surface reaction SiH(CH3)2_ads → Si(CH3)2_ads + H_ads on single-crystal Mo(110) by r2SCAN+rVV10//rev-vdW-DF2 (remark: the same calculation in rev-vdW-DF2 missed its lab check) -> activation barrier relative to the adsorbed reactant 0.14 eV
splitting of surface-bound NH3 into surface-bound NH2 and H on the ruthenium (0001) surface already carrying 1.3 ethylcyclopentadienyl ligands per square nanometer, supercell area of 1.59 nm² by rev-vdW-DF2 (remark: this method missed its lab check on clean surfaces' barriers) -> activation barrier relative to the adsorbed reactant 1.25 eV, reverse reaction barrier with respect to separately adsorbed products 1.45 eV